DFT results

According to r2SCAN+rVV10, NaLaOTe (P4/nmm) has a net magnetization of 0.00 μ_B/atom. According to r²SCAN, YFe5As (#129) has a K0 of 118 GPa.